DFT results

Bi1 C2 Sn1 Y4 (P-6m2) | r2SCAN+D3(BJ)-ATM | density of states within about 0.2 eV of the Fermi energy: 0.332 states/eV per atom